Computed values

According to PBE0-D3(BJ)//ωB97X-D3(BJ), the gas-phase dissociative electron attachment e⁻ + GaMe2(OH) → GaMe2⁻ + OH (remark: not checked against measurements) has a thermochemical threshold at 0 K of 3.63 eV.

According to PBE0-D3(BJ)//ωB97X-D3(BJ), the gas-phase ion-pair formation e⁻ + Si(SiH3) → Si⁺ + SiH3⁻ + e⁻ (remark: not checked against measurements) has a thermochemical threshold at 0 K of 9.39 eV.

At the r2SCAN-D4//ωB97X-D3(BJ) level, the dissociative attachment process e + CHFBr₂ → F + CHBr₂⁻ in the gas phase (remark: not checked against measurements) shows a thermochemical threshold at 0 K of 2.92 eV.

At the ωB97M-V//ωB97X-D3(BJ) level, the GeF(NH₂)₂⁺ + NH₂⁻ channel in the electron-impact ion-pair dissociation of gas-phase GeF(NH₂)₃ (remark: not checked against measurements) shows a thermochemical threshold at 0 K of 10.20 eV.